DFT results

With N12, we obtain for monoclinic Y5GaGe3 (#8) (remark: doubtful: it includes the strain energy of another functional's geometry) a ΔH_mix relative to Y5Ga4 (C2/m) and Y5Ge4 (C2/m) of -20.25 meV/atom.